First-principles data

- SiH2I2 adsorbed on amorphous SiO2 with 4.1 OH per nm², coverage 0.69 per nm², intact: r2SCAN+rVV10 (remark: one small patch, and a learned potential made the glass; the surface is metastable, as it has a lower form) substrate deformation energy E_def,sub 0.09 eV, E(adsorbate in adsorbed geometry) − E(relaxed free adsorbate) 0.03 eV, adsorbate-surface interaction energy relative to the deformed fragments -0.82 eV, non-local dispersion part of the adsorption energy -0.39 eV, ΔE_ZPE on adsorption 0.01 eV, highest harmonic wavenumber of the adsorbate 2294 1/cm
- Br₂ adsorbate on a fluorinated m-HfO₂(1̄11) slab, 18.3 F atoms/nm², associative (non-dissociative) adsorption at 0.76 nm⁻²: r2SCAN+rVV10 (remark: the surface is metastable, as it has a lower form) substrate deformation energy E_def,sub 0.09 eV, E(adsorbate in adsorbed geometry) − E(relaxed free adsorbate) 0.00 eV, adsorbate-surface interaction energy relative to the deformed fragments -0.54 eV, non-local dispersion part of the adsorption energy -0.26 eV, ΔE_ZPE on adsorption 0.01 eV, highest harmonic wavenumber of the adsorbate 320 1/cm